Simulation summary

Q: What does r²SCAN give for TbTiTaN4 (P21/c)?
A: The volume is 11.5 A^3/atom.

Q: What does r2SCAN+U give for triclinic NbTiF$_{6}$ (P-1, no. 2)?
A: The ρ is 3.27 g cm⁻³ and the decomposition energy ΔE$_{d}$ (compound minus competing phases) is 70 meV atom⁻¹.

Q: What does r²SCAN give for tetragonal Co$_{2}$CaO$_{4}$ (P4$_{1}$22, no. 91)?
A: The E$_{f}$ is -1.82 eV/atom.

Q: What does r²SCAN give for tetragonal Sc$_{4}$GeSe$_{3}$ (I4/mmm, no. 139)?
A: The magnetic moment per atom is 0.00 μB/atom.

Task: estimate the r2SCAN+U result for rhombohedral VCsF$_{3}$ (R3m, no. 160).
Answer: E$_{f}$ -3.05 eV/atom

Task: estimate the r2SCAN+U result for triclinic Rh$_{4}$FeCu$_{3}$O$_{9}$ (P1, no. 1).
Answer: E$_{f}$ -0.88 eV/atom

Task: estimate the r2SCAN+U result for the (211) surface plane of quadruple perovskite Fe$_{4}$Cu$_{3}$NdO$_{12}$ (remark: may be polar).
Answer: surface energy per unit area 1.50 J/m2

Task: estimate the r²SCAN result for tetragonal In$_{4}$AsS$_{3}$ (I4/mmm, no. 139).
Answer: bulk modulus K 69 GPa

Q: What does r2SCAN+rVV10 give for monoclinic MoPtS$_{4}$ (Pm, no. 6)?
A: The ρ is 6.07 g cm⁻³, the decomposition energy ΔE$_{d}$ (compound minus competing phases) is 131 meV atom⁻¹ and the cohesion energy is 4.66 eV/atom.

Q: What does r²SCAN give for monoclinic Ru$_{2}$Pb$_{3}$O$_{8}$ (C2, no. 5)?
A: The ρ is 8.37 g cm⁻³, the decomposition energy ΔE$_{d}$ (compound minus competing phases) is 76 meV atom⁻¹ and the cohesion energy is 4.52 eV/atom.

Q: What does r²SCAN give for monoclinic AlBiO$_{3}$ (P2$_{1}$/c, no. 14) (no spin)?
A: The volume is 15.6 A^3/atom.

Task: estimate the r2SCAN+U result for trigonal In$_{3}$Fe$_{5}$O$_{12}$ (P-31m, no. 162).
Answer: E$_{f}$ -1.76 eV/atom

Task: estimate the r2SCAN+U result for Sr2Mn(CO3)F5 (P2_1/c) (remark: the magnetic order is undecided).
Answer: magnetic moment per atom 0.33 μB/atom

Q: What does r²SCAN give for orthorhombic FeMoSi (Pnma, no. 62)?
A: The E$_{f}$ is -0.30 eV/atom.

Task: estimate the r2SCANh result for LiMgHf2Ir2AlSn (R3m).
Answer: calculated direct band gap 2.02 eV, calculated E$_{gap}$ with SO coupling 2.02 eV, ρ 11.68 g cm⁻³ and decomposition energy ΔE$_{d}$ (compound minus competing phases) 22 meV atom⁻¹

Q: What does r2SCAN+rVV10 give for the (11-2) surface plane of monoclinic SbO$_{5}$P (C2/c, no. 15)?
A: The surface energy per unit area is 1.29 J/m2.